wurtzite MgS (P63mc), +1.6% biaxial strain in the (0001) plane; DFT (PBEsol); E_strain: 2.925 meV atom⁻¹; mean biaxial stress (tension positive): 1.273 GPa
Cr2O3 (R-3c), -2% biaxial strain in the (0001) plane; CHGNet 0.3.0 (machine-learned potential); E_strain: 6.678 meV atom⁻¹; mean biaxial stress (tension positive): -5.074 GPa
Zn2TiSnO6 (R3), +1% uniaxial strain along [0001]; DFT (PBEsol); E_strain: 0.586 meV atom⁻¹; tension-positive uniaxial stress: 1.956 GPa
trigonal Hg8S5Se3 (P3m1), -0.8% uniaxial strain along [0001]; PET-OMAD-S (machine-learned potential); E_strain: 0.312 meV atom⁻¹; tension-positive uniaxial stress: -0.476 GPa
trigonal Zn3S2Se (P3m1), +1% biaxial strain in the (0001) plane; PET-OMat-S (machine-learned potential); E_strain: 1.755 meV atom⁻¹; mean biaxial stress (tension positive): 1.296 GPa
tetragonal tantalum tungsten carbide TaWC2 (P4/mmm), +2.4% biaxial strain in the (001) plane, other dimensions held; SevenNet-l3i5 (machine-learned potential); E_strain: 27.15 meV atom⁻¹; mean biaxial stress (tension positive): 15.37 GPa
Hf2ZrTiN4 (P2/m), -1% biaxial strain in the (001) plane; PET-OMAD-S (machine-learned potential); E_strain: 2.762 meV atom⁻¹; mean biaxial stress (tension positive): -4.068 GPa
corundum-type In2O3 (R-3c), -1.6% biaxial strain in the (0001) plane; DFT (PBEsol); E_strain: 6.773 meV atom⁻¹; mean biaxial stress (tension positive): -5.054 GPa
monoclinic indium aluminum nitride InAl5N6 (Cm), -1.5% uniaxial strain along [100], other dimensions held; DFT (PBEsol); E_strain: 2.856 meV atom⁻¹; tension-positive uniaxial stress: -5.281 GPa
beta-Si3N4, +1% uniaxial strain along [11-20]; DFT (PBE); E_strain: 1.022 meV atom⁻¹; tension-positive uniaxial stress: 3.140 GPa
WZ AlAs, +4.5% shear strain between [0001] and [11-20]; PET-OMat-S (machine-learned potential); E_strain: 5.201 meV atom⁻¹; shearing stress (τ): 1.572 GPa
cubic GaAs, -3% uniaxial strain along [111]; PET-OMAD-S (machine-learned potential); E_strain: 7.667 meV atom⁻¹; tension-positive uniaxial stress: -3.607 GPa
InGaAs2 (P3m1), -0.8% biaxial strain in the (0001) plane; DFT (PBEsol); E_strain: 1.346 meV atom⁻¹; mean biaxial stress (tension positive): -1.073 GPa
chalcopyrite CuGaTe2, +1.6% biaxial strain in the (001) plane, other dimensions held; PET-OMAD-S (machine-learned potential); E_strain: 4.790 meV atom⁻¹; mean biaxial stress (tension positive): 1.707 GPa
wurtzite GaN, +2.4% biaxial strain in the (10-10) plane, other dimensions held; PET-OMAD-S+D3(BJ) (machine-learned potential); E_strain: 17.33 meV atom⁻¹; mean biaxial stress (tension positive): 9.745 GPa
monoclinic hafnium titanium nitride Hf2Ti3N5 (C2/m), +0.75% uniaxial strain along [001]; PET-OMat-S (machine-learned potential); E_strain: 0.601 meV atom⁻¹; tension-positive uniaxial stress: 2.395 GPa